Simulation summary

Within HSE, Ba₃SrRu₂O₉ (010) (C2/c, no. 15) (terminated by 2 Ba (out of Ba₂Ru₂) over 2 O, 2 O, 2 Ru (out of Ba₂Ru₂) and 4 O, from the bulk band edges) is found to have an electron affinity χ of 1.52 eV.

Ca₁₀V₃O₁₂(PO₄)₃F₂ (0001) (P6̄, no. 174) (terminated by a half layer of Ca over 3 O, from the bulk band edges) was studied in HSE, where its electron affinity χ equals 1.53 eV.

The (101) surface of MgSb2O6 (P42/mnm) (ending in half a plane of O over half a plane of Mg, half a plane of O and O, from the bulk band edges) was studied in HSE, where its electron affinity χ equals 5.36 eV.

The (023) surface of FeTi2O5 (Cmcm) (ending in O over O, O and O, from the bulk band edges) was studied in r2SCAN+U, where its electron affinity χ equals 3.97 eV.

ZnNiO₂ (101̄1) (R3̄m, no. 166) (terminated by a half layer of Zn over O, from the bulk band edges) was studied in HSE, where its electron affinity χ equals 1.95 eV.

A (112̄0)-oriented surface of potassium hexafluoromanganate(IV) (K₂MnF₆) (P6₃mc, no. 186) (terminated by 2 F over K₂MnF₂, from the bulk band edges) was studied in r2SCAN+U, where its electron affinity χ equals 4.95 eV.

Within r²SCAN, double perovskite NaBa₂ReO₆ (100) (terminated by O over 2 Ba, from the bulk band edges) is found to have an electron affinity χ of 2.67 eV.

MgZn₃Te₄ (001) (I4̄2m, no. 121) (terminated by a half layer of Zn over 2 Te, from the bulk band edges) was studied in r2SCAN+rVV10, where its electron affinity χ equals 3.42 eV.